First-principles data

r2SCAN predicts that In3BP4 in #44 has a unit-cell edge length a of 3.825 Å, a b-axis length of 11.95 Å, a lattice parameter c of 8.021 Å, a mass density of 4.340 g/cm3, a ⟨dNN⟩ of 2.297 Å and a minimum first-shell coordination distance d_min of P of 1.787 Å. PBEsol predicts that URuB4 in #65 (+3% strain applied along the [001] axis) has a V/N of 10 A^3/atom. r2SCAN gives Ga4Al3P3Sb4 in #160 ((0001)-plane biaxial strain: -0.8%) a calculated bandgap of 0.0 eV. AM05+SOC predicts that UWB4 in #65 ((001)-plane biaxial strain: +3%) has a density of states N(E) averaged over approximately EF ± 0.4 eV of 0.851 states/eV per atom.